With ωB97M-V/SMD//B3LYP-D4, we obtain for the reaction CH3C(O)OOH + [SiF3(BH3)]⁻ = CH3COOH + [SiF3(OBH3)]⁻ (aqueous, as written) (undissociated solutes at 1 mol L⁻¹ in pure water, no explicit solvent molecules) (remark: checked against only a few measurements) a Gibbs free energy change for the reaction at 25 °C of -450.1 kJ mol⁻¹ and an electronic energy of reaction of -459.6 kJ mol⁻¹. With ωB97M-V/C-PCM//B3LYP-D4, we obtain for HF + Ge(OH)(OGeOH) → GeF(OH) + Ge(OH)2 (in water) (undissociated solutes at 1 mol L⁻¹ in pure water, no explicit solvent molecules) (remark: checked against only a few measurements) a Gibbs free energy change for the reaction at 25 °C of -30.8 kJ mol⁻¹. Calculations on HCl + Zn(OH)(SH)(H2O)2 → H2S + ZnCl(OH)(H2O)2 (in water) (undissociated solutes at 1 mol L⁻¹ in pure water, no explicit solvent molecules) with LC-ωPBE-D3(BJ)/SMD//B3LYP-D4 (remark: checked against only a few measurements) yield a Gibbs free energy change for the reaction at 25 °C of -55.3 kJ mol⁻¹. With LC-ωPBE-D3(BJ)/SMD//B3LYP-D4, we obtain for HBr + Cd(OH)(SH)(H2O)2 → H2S + CdBr(OH)(H2O)2 (in water) (undissociated solutes at 1 mol L⁻¹ in pure water, no explicit solvent molecules) (remark: checked against only a few measurements) a Gibbs free energy change for the reaction at 25 °C of -65.6 kJ mol⁻¹. With DLPNO-CCSD(T)/CBS//B3LYP-D4 plus ωB97M-V/SMD solvation, we obtain for HBr + AlCl2(SbH2)(H2O) → AlBrCl2(H2O) + SbH3 (in water) (undissociated solutes at 1 mol L⁻¹ in pure water, no explicit solvent molecules) (remark: checked against only a few measurements) a Gibbs free energy change for the reaction at 25 °C of -107.9 kJ mol⁻¹. With ωB97M-V/SMD//B3LYP-D4, we obtain for the aqueous reaction H2O2 + Zn(OH)(SH)(H2O)2 → H2O + Zn(OH)(OSH)(H2O)2 (undissociated molecules at 1 mol/L in pure water, no explicit solvent) (remark: checked against only a few measurements) a Gibbs free energy change for the reaction at 25 °C of -152.2 kJ mol⁻¹ and an electronic energy of reaction of -168.8 kJ mol⁻¹. Calculations on the aqueous reaction NH2OH + GeH3(GeH3) → GeH3(ONH2) + GeH4 (undissociated molecules at 1 mol/L in pure water, no explicit solvent) with PBE0-D3(BJ)/SMD//B3LYP-D4 (remark: checked against only a few measurements) yield a Gibbs free energy change for the reaction at 25 °C of 24.0 kJ mol⁻¹. With LC-ωPBE-D3(BJ)/SMD//B3LYP-D4, we obtain for the aqueous reaction HF + SiF(OH)2(GeH3) → SiF2(OH)2 + GeH4 (undissociated molecules at 1 mol/L in pure water, no explicit solvent) (remark: checked against only a few measurements; the continuum hydrates HF too weakly) a Gibbs free energy change for the reaction at 25 °C of -128.6 kJ mol⁻¹. With ωB97M-V/SMD//B3LYP-D4, we obtain for H2O + Zn(OH)(TeH)(H2O)2 → Zn(OH)2(H2O)2 + TeH2 (in water) (undissociated solutes at 1 mol L⁻¹ in pure water, no explicit solvent molecules) (remark: checked against only a few measurements) a Gibbs free energy change for the reaction at 25 °C of 69.8 kJ mol⁻¹ and an electronic energy of reaction of 93.0 kJ mol⁻¹. With PBE0-D3(BJ)/SMD//B3LYP-D4, we obtain for the ZrF3(OSi(OH)3) → ZrF3(OP(O)(OH)2) step in water (H3PO4 consumed, Si(OH)4 produced) (undissociated solutes at 1 mol L⁻¹ in pure water, no explicit solvent molecules) (remark: checked against only a few measurements) a Gibbs free energy change for the reaction at 25 °C of -5.0 kJ mol⁻¹. Calculations on the reaction HF + [SiF3(BH3)]⁻ = SiF4 + [BH4]⁻ (aqueous, as written) (undissociated solutes at 1 mol L⁻¹ in pure water, no explicit solvent molecules) with LC-ωPBE-D3(BJ)/SMD//B3LYP-D4 (remark: checked against only a few measurements; the continuum hydrates HF too weakly; continuum solvation is poor at so high a charge) yield a Gibbs free energy change for the reaction at 25 °C of -51.6 kJ mol⁻¹. With ωB97M-V/SMD//B3LYP-D4, we obtain for the conversion of H2O2 + Sn(OH)3(OSnF2(OH)) to SnF2(OH)(OOH) + Sn(OH)4 in water (undissociated solutes at 1 mol L⁻¹ in pure water, no explicit solvent molecules) (remark: checked against only a few measurements) a Gibbs free energy change for the reaction at 25 °C of 15.0 kJ mol⁻¹ and an electronic energy of reaction of 35.9 kJ mol⁻¹. With ωB97M-V/SMD//B3LYP-D4, we obtain for the conversion of H2O2 + Sn(OH)(CH3)2(OSn(OH)2(CH3)) to Sn(OH)(CH3)2(OOH) + Sn(OH)3(CH3) in water (undissociated solutes at 1 mol L⁻¹ in pure water, no explicit solvent molecules) (remark: checked against only a few measurements) a Gibbs free energy change for the reaction at 25 °C of -0.1 kJ mol⁻¹ and an electronic energy of reaction of 18.4 kJ mol⁻¹. With LC-ωPBE-D3(BJ)/SMD//B3LYP-D4, we obtain for Si(OH)2(NH2)2 + H2O2 → NH3 + Si(OH)2(NH2)(OOH) (in water) (undissociated solutes at 1 mol L⁻¹ in pure water, no explicit solvent molecules) (remark: checked against only a few measurements) a Gibbs free energy change for the reaction at 25 °C of -21.7 kJ mol⁻¹. Calculations on the aqueous reaction CH3C(O)OOH + H16GeSi9 (SMILES [SiH2]1[SiH]2[SiH2][SiH]3[SiH2][SiH]1[SiH2][SiH]([SiH2]2)[GeH2]3) → CH3COOH + H16GeOSi9 (SMILES [O]1[GeH2][SiH]2[SiH2][SiH]3[SiH2][SiH]1[SiH2][SiH]([SiH2]3)[SiH2]2) (undissociated molecules at 1 mol/L in pure water, no explicit solvent) with ωB97M-V/SMD//B3LYP-D4 (remark: checked against only a few measurements) yield a Gibbs free energy change for the reaction at 25 °C of -395.4 kJ mol⁻¹ and an electronic energy of reaction of -399.5 kJ mol⁻¹. With ωB97M-V/C-PCM//B3LYP-D4, we obtain for the aqueous reaction H3PO4 + SiF3(OAl(OH)2(H2O)) → SiF3(OP(O)(OH)2) + Al(OH)3(H2O) (undissociated molecules at 1 mol/L in pure water, no explicit solvent) (remark: checked against only a few measurements) a Gibbs free energy change for the reaction at 25 °C of 53.5 kJ mol⁻¹. Calculations on SiH(CH3)3 + HF → SiF(CH3)3 + H2 (in water) (undissociated solutes at 1 mol L⁻¹ in pure water, no explicit solvent molecules) with ωB97M-V/SMD//B3LYP-D4 (remark: checked against only a few measurements; the continuum hydrates HF too weakly) yield a Gibbs free energy change for the reaction at 25 °C of -122.8 kJ mol⁻¹ and an electronic energy of reaction of -117.8 kJ mol⁻¹. Calculations on the conversion of HCl + Si(OH)3(OSc(OH)2(H2O)) to Si(OH)4 + ScCl(OH)2(H2O) in water (undissociated solutes at 1 mol L⁻¹ in pure water, no explicit solvent molecules) with ωB97M-V/SMD//B3LYP-D4 (remark: checked against only a few measurements) yield a Gibbs free energy change for the reaction at 25 °C of -52.0 kJ mol⁻¹ and an electronic energy of reaction of -41.4 kJ mol⁻¹. Calculations on SiF3(NHCH3) + HF → CH3(NH2) + SiF4 (in water) (undissociated solutes at 1 mol L⁻¹ in pure water, no explicit solvent molecules) with ωB97M-V/C-PCM//B3LYP-D4 (remark: checked against only a few measurements) yield a Gibbs free energy change for the reaction at 25 °C of -48.2 kJ mol⁻¹. With DLPNO-CCSD(T)/CBS//B3LYP-D4 plus ωB97M-V/SMD solvation, we obtain for HBr + AlCl2(PH2)(H2O) → PH3 + AlBrCl2(H2O) (in water) (undissociated solutes at 1 mol L⁻¹ in pure water, no explicit solvent molecules) (remark: checked against only a few measurements) a Gibbs free energy change for the reaction at 25 °C of -115.5 kJ mol⁻¹. With PBE0-D3(BJ)/SMD//B3LYP-D4, we obtain for the reaction producing InCl2(OOH)(H2O) plus In(OH)2(NH2)(H2O) from In(OH)2(NHInCl2(H2O))(H2O) and H2O2 in aqueous medium (undissociated solutes at 1 mol L⁻¹ in pure water, no explicit solvent molecules) (remark: checked against only a few measurements) a Gibbs free energy change for the reaction at 25 °C of 24.9 kJ mol⁻¹. Calculations on HF + Si(SiH3)3(NHSiH3) → SiF(SiH3)3 + SiH3(NH2) (in water) (undissociated solutes at 1 mol L⁻¹ in pure water, no explicit solvent molecules) with LC-ωPBE-D3(BJ)/SMD//B3LYP-D4 (remark: checked against only a few measurements; the continuum hydrates HF too weakly) yield a Gibbs free energy change for the reaction at 25 °C of -49.5 kJ mol⁻¹. Calculations on the aqueous reaction CH3C(O)OOH + Si(OH)3(Si(SiH3)3) → CH3COOH + Si(OH)3(OSi(SiH3)3) (undissociated solutes at 1 mol L⁻¹ in pure water, no explicit solvent molecules) with PBE0-D3(BJ)/SMD//B3LYP-D4 (remark: checked against only a few measurements) yield a Gibbs free energy change for the reaction at 25 °C of -483.0 kJ mol⁻¹. With PBE0-D3(BJ)/SMD//B3LYP-D4, we obtain for H2O + Hf(OH)3(OHfF3) → HfF3(OH) + Hf(OH)4 (in water) (undissociated solutes at 1 mol L⁻¹ in pure water, no explicit solvent molecules) (remark: checked against only a few measurements) a Gibbs free energy change for the reaction at 25 °C of 11.7 kJ mol⁻¹.